Calculated properties

1. Si0.5Ge0.5(100)-(2×1) with the dangling bond of every dimer atom saturated by one Cl, C atom (in C4H10AlO; bonded to H, O and 2 C) of reacted AlMe2(OiPr) (split into C4H10AlClO (with Cl from the slab, with no bond to the surface) and CH3 (on Ge)), coverage 0.82 per nm²: PBEsol ΔSCF on r²SCAN+rVV10 geometries (remark: its lab check passed, but had no case like this; one random arrangement of the alloy; other products may be lower) binding energy E_b of the carbon 1s level with respect to the vacuum level of the surface without adsorbates (calibrated to one measured line) 291.22 eV
2. tungsten (space group Pm-3n, no. 223), interstitial bromine (Br_i) diffusion, under 1 bar of Br2, as if the solution stayed dilute and no compound formed: PBEsol + harmonic transition-state theory on rescaled r²SCAN geometries and vibrations (remark: not checked against measurements; the small cell strains the saddle, raising its energy) log₁₀ of the permeability Φ (atoms m⁻¹ s⁻¹) at 100 °C -107.8, log₁₀ of the permeability Φ (atoms m⁻¹ s⁻¹) at 400 °C -52.1, log₁₀ of the permeability Φ (atoms m⁻¹ s⁻¹) at 800 °C -26.2
3. 4H-silicon carbide (space group P63mc, no. 186), scandium-aluminum pair (Sc_Si–Al_Si), in its lowest form at each charge: HSE (remark: the spin is unsure; not checked against measurements) CTL (0/-1) referenced to the valence band edge, cell volume changed hydrostatically by -1.5% 0.363 eV, CTL (0/-1) referenced to the valence band edge, cell volume changed hydrostatically by +1.5% 0.340 eV, ε(0/-1) − E_VBM at -2% biaxial (001) strain 0.307 eV, ε(0/-1) − E_VBM at +2% biaxial (001) strain 0.237 eV, Fermi level above E_V at which the stable charge state changes between 0 and -1, for the lowest-energy defect orientation at -1% strain under uniaxial stress along [100] 0.292 eV, Fermi level above E_V at which the stable charge state changes between 0 and -1, for the lowest-energy defect orientation at +1% strain under uniaxial stress along [100] 0.310 eV
4. amorphous In-Zn-O with In:Zn = 1:3, O atom (bonded to 1 In and 3 Zn; 2.97 Å from the defect) at an O vacancy (charge 0; the missing O was bonded to 1 In and 3 Zn; nearest metals In at 1.7 Å, Zn at 1.8 Å, Zn at 2.1 Å, Zn at 2.5 Å and In at 3.3 Å): r²SCAN (remark: such values missed their lab check; a learned potential made the glass; it may ionize in a larger cell) nuclear quadrupole coupling constant C_Q of ¹⁷O 4.45 MHz, quadrupolar asymmetry parameter η_Q 0.45
5. amorphous In-Ga oxide (In:Ga = 1:2), O atom (neighbours Ga at 1.87 Å (which has 5 O), Ga at 1.87 Å (3 O), Ga at 1.88 Å (4 O); 2.77 Å from the defect) at an O vacancy holding one H (charge 0; as H on metal; the missing O was bonded to 2 In and 2 Ga; nearest metals Ga at 1.8 Å, In at 2.0 Å, In at 2.3 Å, Ga at 2.5 Å and Ga at 3.7 Å): HSE06 on r²SCAN geometries (remark: not checked against measurements; a learned potential made the glass; it may ionize in a larger cell; this form is never the stable one in HSE06) ¹⁷O Fermi contact term -89.0 MHz, principal ¹⁷O hyperfine coupling constant of smallest magnitude -79.0 MHz, intermediate-magnitude principal component of the oxygen-17 hyperfine interaction -80.0 MHz, oxygen-17 principal hyperfine parameter A of largest magnitude -108 MHz
6. hydroxyl-terminated monoclinic HfO2(-111) with 2.3 terminal and 2.3 bridged OH per nm², band of the Hf-O stretch of OH bonded to two Hf (mixed with the bend of OH bonded to two Hf; the higher in wavenumber of 2 such; one mode per cell) at the reacting site before the step O-H* + O-Hf(OH)3* → (O)2Hf(OH)2* + H2O (earlier: HfCl4 binds at O-H and loses Cl as HCl, then H2O replaces the grafted group's Cl with OH, releasing HCl (three times)), 1.3 nm² cell: GGA-PBEsol (remark: not checked against measurements; less sure, as it couples to atoms that were held) infrared intensity per cell for polarization perpendicular to the surface 33 km/mol
7. perovskite BaTiO3 with 1 Sc for Ti and 1 F for O in 8 formula units, lowest arrangement found, stress-free, space group Cm: r²SCAN+rVV10 (remark: not checked against measurements) relative contribution of O orbitals to the VB edge 0.99, Ti contribution to the conduction band minimum 0.89, O contribution to the conduction band minimum 0.09
8. Si(100)-(2×1) with the dangling bond of every dimer atom saturated by one Cl, C atom (in CH4Al; bonded to 3 H and Al) of reacted AlHMe2 (split into CH4AlCl (with Cl from the slab, on Cl) and CH3 (on Si)), coverage 0.85 per nm²: r²SCAN ΔSCF on r²SCAN+rVV10 geometries (remark: not checked against measurements; other products may be lower) core-level C 1s binding-energy shift (relative to C bonded to 3 H and Al in gaseous AlHMe2) -1.24 eV, initial-state part of the C 1s shift (relative to C bonded to 3 H and Al in gaseous AlHMe2) 0.08 eV, final-state (screening) part of the C 1s shift (relative to C bonded to 3 H and Al in gaseous AlHMe2) -1.32 eV